DFT results

At the DFT (r2SCAN) level, H at the Σ13 (510)[001] symmetric tilt grain boundary in fcc Cu (1 solute atom per 0.98 nm²) (remark: not checked against measurements) shows a free-surface segregation energy from an interstitial site in bulk Cu (negative if bound) (solute left where the cleavage finds it) of -0.67 eV. At the DFT (r2SCAN) level, H at the Cu(111)/Ta₂N(0001) coincidence interface (trigonal Ta₂N, Ta-terminated) (one solute atom per 0.72 nm², with Ta₂N strained -1.2% and -1.2% to fit a 13:9 surface-cell match at 13.9° rotation) (remark: not checked against measurements; an idealized interface, with no sites tried inside the Ta2N; the conductor would break within itself first) shows a free-surface segregation energy from an interstitial site in bulk Cu (negative if bound) (solute on the Cu fracture surface) of -0.75 eV. According to DFT (r2SCAN), H at the Cu(111)/bcc Ta(110) coincidence interface (A = 0.78 nm² per solute, coincidence lattice of 14:10 surface meshes, azimuthal rotation 10.2°, Ta strained by 3.1% and -2.7%) (remark: not checked against measurements; an idealized interface, with no sites tried inside the Ta; the conductor would break within itself first) has a free-surface segregation energy from an interstitial site in bulk Cu (negative if bound) (solute on the Ta fracture surface) of -1.46 eV. At the r2SCAN+rVV10 level, N at the coherent interface of Cu(111) with two sheets of h-BN (one solute atom per 0.66 nm², matched at 1:1 surface cells, rotated by 0°, BN strained by 0.7% and 0.7%) (remark: not checked against measurements; an idealized interface, with no sites tried inside the BN; includes a transfer of charge that parted faces wouldn't have) shows a free-surface segregation energy from an interstitial site in bulk Cu (negative if bound) (solute on the BN fracture surface) of 2.79 eV. According to DFT (r2SCAN), O at the Cu(111)/B1-TaN(111) CSL interface (Ta termination) (one solute atom per 0.72 nm², with TaN strained -2.3% and -2.3% to fit a 13:9 surface-cell match at 13.9° rotation) (remark: not checked against measurements; an idealized interface, with no sites tried inside the TaN; the partner has distorted; the conductor would break within itself first) has a free-surface segregation energy from an interstitial site in bulk Cu (negative if bound) (solute on the Cu fracture surface) of -1.89 eV. According to DFT (r2SCAN), hydrogen at the coincidence interface of copper (111) with silicon-terminated 3C-SiC(111) (one solute atom per 0.72 nm², with SiC strained -1.4% and -1.4% to fit a 13:9 surface-cell match at 13.9° rotation) (remark: not checked against measurements; an idealized interface, with no sites tried inside the SiC; the conductor would break within itself first) has a free-surface segregation energy from an interstitial site in bulk Cu (negative if bound) (solute on the Cu fracture surface) of -0.76 eV.